Calculated properties

formula; symmetry; case; method; result
PbSi4C; Imm2, no. 44; -1.2% strain applied along the [010] axis; PET-OMat-S (machine-learned potential); "E_strained − E_unstrained 0.995 meV atom⁻¹; uniaxial stress (tension positive) -1.358 GPa"
ordered Ta0.5Nb0.5As2; Cm, no. 8; -1.5% strain applied along the [001] axis; WC; "E_strained − E_unstrained 3.283 meV atom⁻¹; uniaxial stress (tension positive) -3.828 GPa"
NaLa2TaO6; P2_1/c, no. 14; biaxially strained by -2.4% in the (010) plane; rev-vdW-DF2; "E_strained − E_unstrained 9.779 meV atom⁻¹; mean in-plane stress σ∥ (positive = tensile) -4.766 GPa"
ordered Mg0.5Zn0.5Se; R-3m, no. 166; biaxially strained by -1.2% in the (10-10) plane; DFT-LDA; "E_strained − E_unstrained 2.728 meV atom⁻¹; mean in-plane stress σ∥ (positive = tensile) -1.929 GPa"